Simulation summary

According to harmonic transition-state theory on RPBE//rev-vdW-DF2, the reaction TiCl4* + Si* → TiCl3* + SiCl* on Si-terminated C54-TiSi2(111) has a log10 of the backward rate constant in site⁻¹ s⁻¹ at 300 °C and unit coverages of 3.3.
At the r2SCAN+rVV10 level, the reaction OH* → O* + H* (decomposition of an adsorbed fragment; the group's H moves to a surface Si atom that is two bonds from its site, and its O atom bonds to a surface Si atom that is bonded to its site) at the two atoms of one dimer (Si-OH and Si-H) on otherwise unpassivated Si(001)-(2×1) (2.36 nm² cell) shows a zero-point correction to ΔE_rxn of -0.05 eV.
According to ωB97M-V//ωB97X-D3(BJ), the gas-phase fragmentation of the rearranged InOI⁺ cation to O⁺ and neutral InI (remark: not checked against measurements) has an energy of dissociation at 0 K of 8.29 eV.
According to binary-encounter-Bethe (BEB) theory on Hartree-Fock orbitals with an ωB97M-V threshold, gaseous SnF(NH2)3 (name: triamidofluorotin) (remark: not checked against measurements) has a total ionisation cross section σ_ion for 100 eV electrons of 11.5 Å², a total ionisation cross section σ_ion for 200 eV electrons of 9.46 Å², a total ionisation cross section σ_ion for 500 eV electrons of 5.71 Å² and a total ionisation cross section σ_ion for 1000 eV electrons of 3.50 Å².
At the PBE0-D3(BJ)//ωB97X-D3(BJ) level, gaseous SnCl2(OEt) (name: dichloro(ethoxo)tin) (remark: not checked against measurements) shows a VIE of 9.01 eV, a vertical electron affinity (VEA) of 2.82 eV, an adiabatic electron affinity of 3.68 eV and a first VDE of the corresponding monoanion of 4.24 eV.
At the HSE06-D3(BJ)//r2SCAN+rVV10 level, the etch step (*O)Si(CH3)3 + HF(g) + NH3(g) → *OH + NH3(g) + SiF(CH3)3(g) (HF breaking the last Si-O back bond, with NH3 as the proton's relay) on α-cristobalite SiO2(101) with 4.9 single silanols per nm² (1.63 nm² cell) (remark: other bonds change too; the saddle covers only a later part of the step) shows a calculated electronic band gap of the thin slab in the transition structure, with surface states included of 4.96 eV.
At the PBE0-D3(BJ) level, the gas-phase reaction SiMe3(NHiPr) → SiMe3 + NHiPr (remark: not checked against measurements) shows a bond-breaking enthalpy at 298 K of 407.5 kJ mol⁻¹ and a ΔS_rxn at 298 K and 1 bar of 185 J/(mol K).
At the DFT (r2SCAN) level, Sc-doped polar orthorhombic ZrO2 (Pca2₁) with Sc on 6.25% of cation sites and charge-compensating vacancies on 1.56% of O sites ((001) film at +3% biaxial strain, one quasi-random Zr30Sc2O63 cell, single domain, axis 1 the long one and 3 along the polarization as counted from fluorite) (remark: not checked against measurements) shows a piezoelectric strain coefficient d33,f of a clamped thin film, normal to the film plane of -7.43 pm/V.
According to transition-state theory on r2SCAN+rVV10, HfCl4 adsorbed on a full inhibitor layer of butylphosphonic acid (bound by BuPO3H2 → PC4H10O3* + ½ H2; 5.4 per nm²) on bare W(110) surface (1.48 nm² cell) (remark: not checked against measurements; the reference layer relaxed to a lower form; with estimated vibrations) has a log10 of the first-order rate constant for molecular desorption in s⁻¹ at 150 °C of 12.4.
At the optB88-vdW//r2SCAN+rVV10 level, the reaction N-H* + HfCl4 → N-HfCl3* + HCl at a full inhibitor layer of CF3COOH (bound by CF3COOH + NH2* → C2O2F3* + NH3; 3.4 per nm²) on amorphous Si3N4 with 4.3 NH2 and 4.3 NH per 100 Å² of surface (1.16 nm² cell) (remark: not checked against measurements; from a constrained structure, not a true saddle; its edge-sharing tetrahedra may be unusually reactive; one patch of a glass that a learned potential made; the slab has a lower form) shows an ETS relative to the separated reactants of 0.35 eV, an activation energy from the adsorbed state of 1.35 eV and a ΔETS, inhibited minus uninhibited surface, each at its best site of 1.57 eV.
According to scalar-relativistic r2SCAN, an isolated system of one neutral carbon atom and one neutral fluorine atom (lowest electronic state found, relative to the separate atoms) (remark: not checked against measurements) has a pair interaction energy at an interatomic distance of 0.05 Å of 11171.2 eV, a pair interaction energy at an interatomic distance of 0.07 Å of 7152.6 eV, a pair interaction energy at an interatomic distance of 0.1 Å of 4286.9 eV, a pair interaction energy at an interatomic distance of 0.125 Å of 3017.6 eV, a pair interaction energy at an interatomic distance of 0.15 Å of 2214.2 eV and a pair interaction energy at an interatomic distance of 0.2 Å of 1302.2 eV.
At the r2SCAN+rVV10 level, polar orthorhombic (Pca21) ZrO2 with Al on 6.25% of the cation sites, Sc on 6.25% of the cation sites and compensating vacancies on 3.12% of the O sites (stress-free, one quasi-random Zr28Al2Sc2O62 cell, single domain, axis 1 the long one and 3 along the polarization as counted from fluorite) (remark: a more distorted form of the stress-free polar phase is lower) shows an electronic (clamped-ion) part of the piezoelectric coefficient e33 of 0.51 C/m², an internal-strain term of e33 of -2.59 C/m² and a frozen-ion elastic constant C33 of 429 GPa.
According to DFT (r2SCAN), an O atom (bonded to 2 In, 1 Ga and 1 Zn; 3.21 Å from the defect) at an O vacancy holding one H (charge +1; as H on metal; the missing O was bonded to 2 Ga and 1 Zn; nearest metals Zn at 2.2 Å, Ga at 2.2 Å, Ga at 2.4 Å, Zn at 2.8 Å and Ga at 3.2 Å) in non-crystalline InGaZnO4 (remark: not checked against measurements; a learned potential made the glass; without the cell's charged background, about 0.2 eV higher per unit of positive charge; with the core hole its sign may differ) has an O 1s binding energy shift in the initial-state approximation, relative to the O mean in the pristine film of 0.24 eV and an initial-state ΔBE(O 1s) vs. the same atom without the defect of 0.23 eV.
According to ωB97X-D3(BJ), gaseous MoO2Cl2 (name: dichlorodioxomolybdenum) has an E_ZPE of 0.263 eV, a lowest harmonic frequency of 121 cm⁻¹ and a highest harmonic frequency of 1113 cm⁻¹.
According to RPBE, the vacancy left by removing one Ti atom from the Si/Ti-terminated (10-10) surface of Mn5Si3-type Ti5Si3 (ideal cut, lowest-energy termination) (remark: the same calculation in r2SCAN missed its lab check on pure metals' adatoms; a lower path may exist; uses lower magnetic states in which it wasn't relaxed) has an Em⊥, migration barrier perpendicular to the [001] direction of 2.49 eV and a ΔEf + ΔEm for diffusive transport perpendicular to [001], stoichiometric crystal at 300 °C of 3.92 eV.
According to PBEsol on rescaled r2SCAN geometries, a free-standing 0.18 nm thick (010) film of TiSi (space group Pnma) (1 atomic layer) (remark: not checked against measurements; partly reconstructed from the ideal cut) has an excess energy with respect to bulk at 0 K of 2.380 eV/atom and a (E − E_bulk)/A at 0 K (A the nominal surface area) of 2.37 J m⁻².
According to HSE06 on r2SCAN geometries, a Zn atom (neighbours O at 1.94, 1.99, 2.02 and 2.02 Å; nearest metal Zn at 2.89 Å; 4.64 Å from the defect) at an O vacancy (charge +1; the missing O was bonded to 2 Ga and 1 Zn; nearest metals Ga at 1.5 Å, Zn at 2.3 Å, Ga at 2.4 Å, Ga at 3.0 Å and Ga at 3.1 Å) in amorphous gallium-zinc oxide (2:1 Ga:Zn) (remark: a learned potential made the glass; this form is never the stable one in HSE06) has a local s spin magnetization inside the PAW sphere of 0.003 electrons, a np↑ − np↓ within the atomic PAW sphere of 0.002 electrons and a d spin density integrated over the atom's PAW sphere of 0.001 electrons.
At the RPBE//rev-vdW-DF2 level, the dissociation of adsorbed BH3 to adsorbed BH2 and H on Rh(111) with 1.3 preadsorbed acetylacetonate ligands per nm² (1.57 nm² cell, acac: acetylacetonate) (remark: a bond is so stretched that an adsorbate may be little more than its pieces) shows an Ea,rev (from separately adsorbed products) of 0.20 eV.
At the RPBE//rev-vdW-DF2 level, the loss of one N atom from adsorbed CH2N to the Al/Sc-terminated Al3Sc(111) surface, leaving CH2* and N* (remark: not checked against measurements) shows a reaction energy relative to isolated adsorbed species, without coadsorbate interactions of -0.61 eV.
At the DFT (r2SCAN) level, H_i-N_Se in 2H-tungsten diselenide (space group P63/mmc) (2H polytype, at the measured lattice, charge 0, C3v symmetry) shows a N-H bond distance at the defect site of 1.017 Å and a total magnetic moment (spin contribution) of 0 μB.
According to HSE06 on r2SCAN+rVV10 geometries, Gd-substituted wurtzite Al0.83Sc0.17N (2.08% cation-site substitution) (stress-free, one quasi-random Al39Sc8GdN48 cell, uniform polarization reversal through the layered hexagonal structure) (remark: not checked against measurements) has a polarisation switching barrier of 154.0 meV per formula unit.
At the hybrid DFT (HSE06) level, Sn migration by the interstitial mechanism in wurtzite ZnO (space group P63mc) (path: the lowest for long-range travel within one plane, charge +2) (remark: not checked against measurements) shows a migration energy of 1.04 eV.
At the r2SCAN+rVV10 level, Ti(OMe)4 adsorbed on Si0.5Ge0.5(100)-(2×1), with one H on each dimer atom (coverage 0.82 per nm², intact) (remark: not checked against measurements; one random arrangement of the alloy; counts from the monomer, though the vapour can be largely dimers) shows an adsorption energy (negative if bound) of -0.58 eV.
According to ωB97X-D3(BJ), gaseous Zr(allyl)Cl3⁻ (doublet, anion of: (allyl)trichlorozirconium) has a per-atom Cl Hirshfeld spin population of 0.04.